Ag5In4 (P-1); DFT (r2SCAN); interband contribution to ε_2 at 0.5 eV 108; interband contribution to ε_2 at 0.75 eV 53; interband contribution to ε_2 at 1 eV 35; interband contribution to ε_2 at 1.25 eV 27; interband contribution to ε_2 at 1.5 eV 20; interband contribution to ε_2 at 2 eV 13
V3W2Cr4 (P-3m1); DFT (r2SCAN); interband contribution to ε_2 at 3 eV 25; interband contribution to ε_2 at 5 eV 16